Crystal; System; Functional; Remark; Shift in Hf 4f core-electron binding energy (CEBE) on going from HfF4 gas (vacuum-level zero) to the solid (Fermi-level zero) [eV]
Ti3AlC(001)/monoclinic HfO2(001)/Ti3AlC(001); "Hf atom (bonded to 5 O at 1.97 to 2.30 Å and 1 B at 2.58 Å; bonded to the added B; 2.6 Å into the monoclinic HfO2(001) from the electrode's outer plane) at interstitial B (0.6 Å outside the electrode's outer plane) in a stack"; PBEsol ΔSCF on r²SCAN geometries; "atoms' shifts narrowly missed their lab check; one small model of the interface; the stack's own moments are left out; a final state screened by an electron from the metal, up to 1 eV under the poorly screened one; the oxide's binding energies are probably too high"; -8.91